DFT-r2SCAN gives a (221)-oriented tetragonal YB4 surface (#127) (top layer a half-occupied layer of B, then Y) a tensile surface stress averaged over directions of 1.5 N/m.